Compound  Symmetry  Case  Functional  Result
HfHgPd  P4/nmm, no. 129  on the lattice of MgHfPd  r2SCAN+SOC  mean density of states in a window of roughly ±0.2 eV centred on EF 0.470 states/eV per atom
ordered CaGe2As0.5P1.5  Pm, no. 6  +2.25% shear strain between [010] and [001]  HSE06  mean density of states in a window of roughly ±0.2 eV centred on EF 0.049 states/eV per atom
MnO3Sr2  Immm, no. 71  -0.5% uniaxial strain along [010]  GGA-PBEsol  mean density of states in a window of roughly ±0.2 eV centred on EF 0.185 states/eV per atom; DOS spin polarization near EF -22.95 %; largest local magnetic moment (spin contribution) 2.718 Bohr magnetons; strain energy per atom 0.225 meV/atom; uniaxial stress (tension positive) -1.060 GPa
AlV3Zr2  R-3m, no. 166  -  r²SCAN  mean density of states in a window of roughly ±0.2 eV centred on EF 1.666 states/eV per atom; ħω_p,ab 3.939 eV; direction-averaged ρλ 8.341 10⁻¹⁶ Ω m²; basal-plane ρλ 8.000 10⁻¹⁶ Ω m²